First-principles data

a polycrystalline fcc Cu interconnect line with no liner (trench twice as deep as wide, 295 K, diffuse (p = 0) walls, grain length equal to conductor width) was studied in r²SCAN + a Boltzmann-Landauer line model (remark: not checked against measurements; some of the line model's inputs missed their lab checks; the grain boundaries' resistance may not be converged; the grain boundaries' resistance may depend on the cell), where its total resistivity (8 nm wide trench) equals 9.97 μΩ cm, its total resistivity (10 nm wide trench) equals 8.31 μΩ cm, its total resistivity (15 nm wide trench) equals 6.09 μΩ cm, its total resistivity (20 nm wide trench) equals 4.97 μΩ cm and its total resistivity (50 nm wide trench) equals 2.94 μΩ cm.